Computed values

With r2SCAN+rVV10, we obtain for WOsKO₆ (Imma) a volume of 14.7 Å³ per atom.